DFT results

r2SCAN+rVV10 run on α-cristobalite SiO2(101) with 4.9 single silanols per nm², reaction O-Zr(NMe2)3* + H → O-Zr(NMe2)2* + HNMe2 (ligand's removal by a hydrogen atom; following O-H* + Zr(NMe2)4 → O-Zr(NMe2)3* + HNMe2; the grafted Zr is bonded to one O and one OH of the surface), 1.63 nm² cell (remark: not checked against measurements; a lower path may exist; an electron probably moves on adsorption; the surface has already gained unpaired spins) finished: activation barrier relative to the adsorbed state = 0.19 eV
rev-vdW-DF2//r2SCAN+rVV10 run on (111)-oriented silicon in which every top surface atom carries one H atom, etch step (*Si)3Si• + CF3I(g) → (*Si)3SiI + CF3(g) (the dangling bond taking I from CF3I), 1.15 nm² surface cell (remark: r2SCAN+rVV10 missed its lab check on barriers; a barrierless path may exist; semilocal DFT tends to lower or remove radicals' barriers) finished: activation barrier relative to the adsorbed reactants = 0.20 eV, ΔE‡ measured from the separated reactants = -0.14 eV, reverse barrier from the adsorbed products = 0.64 eV, overall reaction barrier, taken as the greatest climb from any state to a later one on the energy profile including desorption = 0.20 eV
r2SCAN+rVV10 run on bare m-HfO2(-111) surface, etch step SF4(g) → F (on 1 Hf) + SF3 (on 2 Hf and 1 O) (SF4 breaking its S-F bond), 1.31 nm² surface cell (remark: not checked against measurements; no saddle was found) finished: E_TS − E_IS = 0.00 eV
RPBE//r2SCAN+rVV10 run on β-Si3N4(0001) without adsorbates, reaction Hf(NEtMe)4 → Hf(NEtMe)3* + NEtMe* (dissociative adsorption), 1.50 nm² surface cell (remark: r2SCAN+rVV10 missed its lab check on barriers) finished: activation barrier relative to the adsorbed state = 1.14 eV, apparent barrier referenced to separated reactants = -0.94 eV
HSE06-D3(BJ)//r2SCAN+rVV10 run on (100) surface of Si0.5Ge0.5 whose dimers each carry OH on silicon and H on germanium, on alternate sides of the row, etch step (*Ge)(*GeH)(*Si)Si(OH) + HF(g) + H2O(g) → (*GeH)(*Si)SiF(OH) + *GeH + H2O(g) (HF breaking the Si-Ge back bond, with H2O as the proton's relay), scission of the 2.39 Å bond at the Si center initially coordinated by one O (1.66 Å), one Si (2.36 Å) and two Ge (2.39, 2.47 Å), 1.22 nm² cell (remark: r2SCAN+rVV10 missed its lab check on barriers; one random arrangement of the alloy) finished: activation barrier relative to the adsorbed reactants = 2.18 eV, ΔE‡ measured from the separated reactants = 0.97 eV, reverse barrier from the adsorbed products = 1.96 eV